DFT results

Compound  Symmetry  Case  Theory  Formation energy [eV/atom]  experiment
Co7Zn  Fm-3m, no. 225  -  r2SCAN  0.05  -
PHF2  P-1, no. 2  -  r2SCAN+D4  -1.55  -
LiBa2IrGe2  P2_1, no. 4  -  PBE  -0.50  -
TiV2B6  R-3m, no. 166  -  PBE  -0.84  -
BaY3H6  P-3m1, no. 164  -  r2SCAN  -0.65  -
NaNi3O5  P2_1/m, no. 11  -  r2SCAN+U  -1.07  -
K2Mn4GeS3  Amm2, no. 38  -  r2SCAN  -0.90  -
RbKMgF4  P-6, no. 174  -  PBE0  -3.16  -
BaCuSi2P3  P2_1/m, no. 11  -  r2SCAN  -0.58  -
Lu2O2Te  I4/mmm, no. 139  -  PBE  -2.83  -
Lu3TeS2Br3  P2_1/m, no. 11  -  r2SCAN+D4  -2.08  -
Cd3V2O8  C2/m, no. 12  -  r2SCAN  -2.04  -
K2PdC4  P-3m1, no. 164  -  r2SCAN  0.18  -
PbI2  Fm-3m  -  PBE  -0.55  PbI2 (CdI2 type, P-3m1): formation enthalpy = -175 kJ/mol
(PI4)(PO2I2)  P1, no. 1  -  optB86b-vdW  -0.47  -
BiCu3Co4O12  Im-3, no. 204  -  r2SCAN  -1.06  -
BaFeH8  P-4, no. 81  -  r2SCAN  -0.13  -
LiYSi  P-62m, no. 189  -  r2SCAN  -0.67  -
BiPS4  P4/nbm, no. 125  -  HSE06+D3  -0.25  -
half-Heusler ZrPdPb  -  -  r2SCAN  -0.64  -
Sr2NiNbO6  I4/mmm  -  r2SCAN  -2.67  -
TaCoGe  Pnma, no. 62  -  r2SCAN  -0.36  -
La2Al2SeS5  Pmc2_1, no. 26  -  PBE  -1.57  -
NaLaTc2O6  Pmn2_1, no. 31  -  r2SCAN+rVV10  -2.35  -
RbGe2Br5  Ama2  -  r2SCAN+rVV10  -0.93  -
Ta8CoTe  C2/m  -  r2SCAN+rVV10  0.04  -
CaY2ThTe6  C2/m, no. 12  -  r2SCAN+rVV10  -1.61  -
MgZr2In7  P4/m, no. 83  -  r2SCAN  -0.24  -
Mo2Ir3B4  Cmmm, no. 65  non-spin-polarized  r2SCAN  -0.24  -
Ca2Co2GaGe5  Ibam  no spin  r2SCAN  -0.32  -
Rb2PdBr4  C2/m  -  r2SCAN  -1.33  -
alpha-LaB3O6  -  -  PBE  -2.75  -